First-principles data

r2SCAN+rVV10 run on Ba2Pd2I (No. 194) finished: highest plasma frequency of any direction = 3.12 eV, ratio of the middle to the lowest plasma frequency = 2.5
r2SCAN+rVV10 run on LaCu5PO (No. 139) finished: highest plasma frequency of any direction = 4.91 eV, difference between the highest and the lowest plasma frequency = 4.40 eV
r2SCAN+rVV10 run on NiPd2Te6 (No. 162) finished: highest plasma frequency of any direction = 4.29 eV, mean plasma frequency within the layers = 4.29 eV
r2SCAN+rVV10 run on Ca7Zn4Ga4 (No. 44) finished: highest plasma frequency of any direction = 5.05 eV, difference between the highest and the lowest plasma frequency = 3.92 eV
r2SCAN+rVV10 run on SrSn (No. 63) finished: highest plasma frequency of any direction = 3.15 eV, difference between the highest and the lowest plasma frequency = 1.39 eV
r2SCAN+rVV10 run on La2RuI (No. 194) finished: highest plasma frequency of any direction = 3.40 eV, ratio of the middle to the lowest plasma frequency = 2.0
r2SCAN+rVV10 run on Ba2Pt2I (No. 194) finished: highest plasma frequency of any direction = 2.82 eV, ratio of the middle to the lowest plasma frequency = 4.2
r2SCAN+rVV10 run on Ti2CSb2 (No. 166) finished: highest plasma frequency of any direction = 5.84 eV, mean plasma frequency within the layers = 5.84 eV
r2SCAN+rVV10 run on Hf2Al (I4/mcm) finished: highest plasma frequency of any direction = 4.67 eV, difference between the highest and the lowest plasma frequency = 1.66 eV
r2SCAN+rVV10 run on YMgTl (P-62m) finished: highest plasma frequency of any direction = 1.95 eV, difference between the highest and the lowest plasma frequency = 0.84 eV
r2SCAN+rVV10 run on ScTa2C2N (P4/nmm) finished: highest plasma frequency of any direction = 6.68 eV, difference between the highest and the lowest plasma frequency = 1.42 eV
r2SCAN+rVV10 run on Ca2ZnGa2 (No. 63) finished: highest plasma frequency of any direction = 6.71 eV, difference between the highest and the lowest plasma frequency = 5.47 eV
r2SCAN+rVV10 run on PdPtTe2 (R3m) finished: highest plasma frequency of any direction = 6.70 eV, mean plasma frequency within the layers = 6.70 eV
r2SCAN+rVV10 run on Ca5Pt3Au2As5 (No. 187) finished: highest plasma frequency of any direction = 4.99 eV, difference between the highest and the lowest plasma frequency = 3.72 eV
r2SCAN+rVV10 run on HfRuSi (P-62m) finished: highest plasma frequency of any direction = 6.57 eV, difference between the highest and the lowest plasma frequency = 4.46 eV
r2SCAN+rVV10 run on LiZnSi (No. 187) finished: highest plasma frequency of any direction = 4.68 eV, difference between the highest and the lowest plasma frequency = 1.90 eV